{"formula": "monoclinic Pt₂Cu₃", "sg": "C2/m", "xc": "r²SCAN", "⟨d⟩ from the Pt site to its 12 NNs [Å]": 2.657}